First-principles data

Compound & System & Functional & Remark & Quadrupole coupling eQVzz/h of ²⁷Al [MHz] & Net spin on the atom (in its Voronoi cell) [electrons] \\
\hline
AlN & Si$_{\mathrm{Al}}$–N$_{\mathrm{i}}$ center, charge -1, spin 1/2, about C1 symmetry, nucleus: Al with 4 N at 1.89 to 1.91 Å, 2.69 Å from the atom with the most spin & DD-PBE0 on HSE06 geometries & this charge is never the stable one & -1.46 & 0.094 \\
alpha-Al$_2$O$_3$ & point defect Co$_{\mathrm{Al}}$, charge -2, spin 1, about C3 symmetry, nucleus: Al with 6 O at 1.80 to 2.08 Å, 2.72 Å from the atom with the most spin, mean of 3 alike & PBEsol on HSE06 geometries & - & -2.94 & -0.002 \\